Computed values

## reaction Ru(acac)* → Ru(CH3C(O)CHC(CH2)O)* + H* on Ru(10-15), acac: acetylacetonate
harmonic transition-state theory on optB88-vdW//rev-vdW-DF2 results
remark: the same calculation in rev-vdW-DF2 missed its lab check on barriers
log₁₀ of the forward rate constant kf (s⁻¹) at 200 °C: 8.6
log₁₀ of the forward rate constant kf (s⁻¹) at 300 °C: 9.2
log₁₀ of the forward rate constant kf (s⁻¹) at 400 °C: 9.7
300 °C reverse rate constant per site at unit coverages, log10(k/s⁻¹): 3.3

## elementary step CC(O)O* + * → CO2* + C* on Mo(110)
harmonic transition-state theory on RPBE//rev-vdW-DF2 results
log₁₀ of the forward rate constant kf (s⁻¹) at 200 °C: 5.5
log₁₀ of the forward rate constant kf (s⁻¹) at 300 °C: 7.0
log₁₀ of the forward rate constant kf (s⁻¹) at 400 °C: 8.1
300 °C reverse rate constant per site at unit coverages, log10(k/s⁻¹): 2.8